First-principles data

[HSE06 on r2SCAN geometries] low-density a-InGaZnO4 model with ρ = 5.24 g·cm⁻³, O atom (bonded to 1 In and 2 Ga; 3.33 Å from the defect) at interstitial H (charge +1; as a hydroxyl; nearest metals Ga at 2.5 Å, Zn at 2.5 Å, Zn at 2.9 Å, In at 3.1 Å and In at 3.4 Å) (remark: such values missed their lab check; a learned potential made the glass): ¹⁷O C_Q = 5.27 MHz
[r2SCAN+rVV10] Zn/Hf co-doped rocksalt AlN with 4.17% Zn and 4.17% Hf on the cation sites, fully relaxed, single Al44Zn2Hf2N48 SQS (remark: the same calculation in HSE06 missed its lab check): calculated energy band gap (counting any defect levels) = 3.4 eV
[harmonic transition-state theory on rev-vdW-DF2] reaction Ru(dmpd)* + O* → Ru* + CH3C(CH2)CHC(CH3)CH2O* on Ru(0001), dmpd: 2,4-dimethylpentadienyl (remark: this method missed its lab check on barriers; the saddle is only one stage's, and another may be higher; DFT didn't follow the whole path; the saddle is mainly another motion than the bond's breaking): log10 of the site-normalized forward rate constant in s⁻¹ at unit coverages, 200 °C = -12.9, log10 of the site-normalized forward rate constant in s⁻¹ at unit coverages, 300 °C = -8.5, log10 of the site-normalized forward rate constant in s⁻¹ at unit coverages, 400 °C = -5.4, log10 of the site-normalized backward rate constant in s⁻¹ at unit coverages, 300 °C = -0.5
[DFT (r2SCAN)] alpha-alumina [R-3c], Nb incorporated on the Al sublattice, charge +2, atom: Al with 6 O at 1.81 to 2.06 Å, 2.8 Å from the defect: net Bader charge on Al in the ground state = 2.51 e, change in Al Bader charge relative to the perfect crystal = 0.00 e
[DFT (r2SCAN)] CaPb [P4/mmm], r2SCAN structure (remark: the lattice has imaginary phonons at 295 K in one or more functionals): ⟨vF⟩ = 12.3 ×10⁵ m/s
[ωB97M-V/SMD//B3LYP-D4] the first intermediate in the aqueous cleavage of the Si-O bond of SiF2-O in the ring SiF2O(SiH2O)4 (a cluster model of SiO2) by HF2⁻, 3 further explicit waters, etchant at 1 mol/L, associative path; at this point: adduct: Si-O WBO (bond to leaving group) = 0.65, intrinsic atomic orbital (IAO) charge on the Si center = 1.99 e, partial charge on the leaving oxygen from intrinsic atomic orbital analysis = -1.00 e
[CCSD(T)//ωB97X-D3(BJ)] gas-phase dissociation AlMe2Ph → AlMe2 + Ph (remark: not checked against measurements): D_0 = 4.08 eV
[PBEsol ΔSCF on r2SCAN geometries] gallium nitride, complex formed by a N self-interstitial and a N self-interstitial, charge +2, atom: N with 2 N at 1.29 to 1.37 Å and 1 Ga at 1.93 Å, part of the defect (remark: such values missed their lab check; less sure, as charge may have moved towards the hole): N 1s core-level shift (CLS) referenced to the ideal bulk crystal = 4.61 eV
[scalar-relativistic r2SCAN] isolated neutral Al–Hf atom pair, energetically most favorable electronic state identified: splitting between the two lowest-energy electron configurations found (R = 1.5 Å) = 0.74 eV, splitting between the two lowest-energy electron configurations found (R = 1.8 Å) = 0.61 eV, splitting between the two lowest-energy electron configurations found (R = 2 Å) = 0.10 eV, splitting between the two lowest-energy electron configurations found (R = 2.2 Å) = 0.10 eV, splitting between the two lowest-energy electron configurations found (R = 2.4 Å) = 0.15 eV
[DFT (r2SCAN)] wurtzite-structure Al0.75Sc0.25N containing 4.17 at.% magnesium and 4.17 at.% hafnium relative to total cations, fully relaxed, single Al32Sc12Hf2Mg2N48 SQS (remark: not checked against measurements): lattice parameter a = 3.257 Å, c-axis lattice parameter = 5.020 Å
[DFT (r2SCAN)] an As dangling bond (backed by one Al, one Ga and one In) with added F near the interface of Al2O3 on As-terminated In0.5Ga0.5As(001), 0.8 Å into the In0.5Ga0.5As from interface 2, the lower As-terminated (001) face of In0.5Ga0.5As against Al2O3 (remark: one site in one model; the site was built around H, so may be tight; a lower structure may be missing; the passivant doesn't stay bonded at the defect; the defect moves or rebonds away from this site; not checked against measurements): binding energy (positive if bound) relative to interstitial F 8.6 Å into the In0.5Ga0.5As (Fermi level at the CBM of In0.5Ga0.5As) = 1.42 eV
[hybrid DFT (HSE06)] ordered Hf0.5Zr0.5O2 [Pc], Mg incorporated on the Hf sublattice, total magnetic moment 1 μB for q = +1 and 0 μB for q = 0, metastable configuration at q = 0 (remark: the same atoms are lower as another defect): mass-weighted lattice relaxation ΔQ between the +1 and 0 charge states = 2.79 amu^½ Å, ΔR_max between charge states +1 and 0 = 0.19 Å
[DD-RSH-CAM] zinc telluride, Ge incorporated on the Te sublattice: spectral width of the emission at T = 300 K (e⁻ capture, initial q = -1) = 0.33 eV
[optB88-vdW//rev-vdW-DF2] surface reaction BHF_ads → BF_ads + H_ads on single-crystal Ir(211) (remark: the same calculation in rev-vdW-DF2 missed its lab check; the saddle is mainly another motion than the bond's breaking): energy barrier for the surface reaction from the adsorbed initial state = 0.03 eV
[harmonic transition-state theory on r2SCAN+rVV10//rev-vdW-DF2] loss of one H atom from adsorbed SiH4 to the Mo(110) surface, leaving SiH3* and H*, at an oxygen precoverage of 10.7 atoms per nm², surface cell area 1.12 nm² (remark: the same calculation in rev-vdW-DF2 missed its lab check on clean surfaces' barriers; the layer has a lower arrangement that the search missed; any barrier to entering the layer is left out): decadic logarithm of the reactive sticking coefficient at 300 °C in the absence of blocking by the layer = -0.5
[rev-vdW-DF2] fragmentation of a C6 chain adsorbed on Al-terminated Al3Ta(110) into 2 surface-bound CCC species, chain-C6: a chain of bare carbon atoms (remark: this method missed its lab check): energy barrier for the surface reaction from the adsorbed initial state = 1.07 eV